| formula | space group | case | method | remark | EB(Hf 4f) − EB(Hf 4f, perfect crystal) [eV] |
|---|---|---|---|---|---|
| monoclinic HfO2 | P21/c | La on Hf's site, charge -1, atom: Hf with 7 O at 2.04 to 2.26 Å, 3.4 Å from the defect | HSE06 ΔSCF on r2SCAN geometries | such values missed their lab check, which had only other elements; the frozen core may make Hf's shifts 10 to 20% too large | -0.36 |